r²SCAN+rVV10 run on film of ScS(100) (Fm-3m) on Mg2Sn(110) (Fm-3m) (remark: this method failed a lab check: work of separation) finished: work of separation per unit area = 0.653 J/m^2
r²SCAN+rVV10 run on film of Al2O3(100) (C2/m) on BeTe(110) (F-43m) finished: work of separation per unit area = 0.264 J/m^2, shortest film–substrate distance = 1.62 Å, interfacial dipole = -1.23 eV
r²SCAN+rVV10 run on film of GeO2(100) (P42/mnm) on AlTaO4(001) (Pbcn) finished: work of separation per unit area = 2.55 J/m^2, shortest film–substrate distance = 1.86 Å, interfacial dipole = 1.18 eV
r²SCAN+rVV10 run on Pm-3m TlCl(110) on Pbam Bi2Al4O9(001) finished: work of separation per unit area = 0.348 J/m^2, shortest film–substrate distance = 2.63 Å, interfacial dipole = 0.776 eV